Calculations on tetragonal intermetallic FeCu₂Ga₃ (space group P4/mmm, no. 123) with WC yield a density of states within about 0.2 eV of the Fermi energy of 0.259 states/eV per atom.

Calculations on orthorhombic intermetallic MnPt₄CoNi₃ (space group Imm2, no. 44) with r²SCAN yield a net spin moment of 1.00 Bohr magnetons per atom.

With MS2, we obtain for cubic intermetallic Ti₃Sn (space group Pm3̄m, no. 221) a volume of 17.7 Å³ per atom.

With rev-vdW-DF2, we obtain for orthorhombic Nb₄VB₆ (niobium vanadium boride) (space group Cmmm, no. 65) a density of states within about 0.4 eV of the Fermi energy of 0.344 states/eV per atom.

With MS0, we obtain for orthorhombic intermetallic AgZn₅ (space group Cmmm, no. 65) (-2.25% [010] uniaxial strain) a density of states within about 0.2 eV of the Fermi energy of 0.295 states/eV per atom.

Calculations on tetragonal intermetallic HfTiRuFe (space group P4mm, no. 99) with PET-OMat-S (machine-learned potential) yield a volume of 15.1 Å³ per atom.

Calculations on monoclinic Y₃Lu₃Ta₂O₁₄ (yttrium lutetium tantalum oxide) (space group C2, no. 5) (sheared by +2.4% between the [010] and [001] axes) with HSE06@PBE yield a theoretical minimum vertical band gap of 5.712 eV.

Calculations on RuCo7 (space group P-6m2) with r2SCAN+rVV10 yield a net spin moment of 1.67 Bohr magnetons per atom.

Calculations on orthorhombic HfVCr₂N₂ (hafnium vanadium chromium nitride) (space group Amm2, no. 38) (at the lattice parameters of HfVMo₂N₂) with GGA-PBEsol yield a net spin moment of 0.48 Bohr magnetons per atom.

Calculations on monoclinic C₆Cl₄O₂ (space group P2₁/c, no. 14) (ε_biax = +1.5% in the (001) plane) with r2SCAN+rVV10 (remark: doubtful) yield a conduction-band effective mass of 3.80 mₑ.

Calculations on monoclinic Sc₂ZnSnN₄ (scandium zinc tin nitride) (space group Pm, no. 6) with HSE06 yield a conduction-band effective mass of 0.22 mₑ.

Calculations on trigonal Sn₂Ti₂S₃Te₅ (space group P3m1, no. 156) with HSE06 (remark: doubtful: it includes the strain energy of another functional's geometry) yield a ΔE_f of -0.40 eV atom⁻¹.

With PET-OMat-S (machine-learned potential), we obtain for BaSrNb4O12 (space group P2/m) a volume of 14.3 Å³ per atom.

With r²SCAN, we obtain for tetragonal intermetallic CoNi₂Ga (space group P4/mmm, no. 123) a volume of 11.3 Å³ per atom.

With HSE12s, we obtain for cubic KHgBr₃ (potassium mercury bromide) (space group Pm3̄m, no. 221) a lowest optical-branch frequency at the BZ center (negative for an imaginary mode) of -40.52 1/cm.

Calculations on tetragonal intermetallic NiAg₈ (space group I4/mmm, no. 139) (sheared by +2.25% between the [001] and [100] axes) with r²SCAN yield an average nearest-neighbor distance of 2.797 Å, a shortest Ni nearest-neighbour distance of 2.787 Å and a maximum first-shell bond length around nickel of 2.833 Å.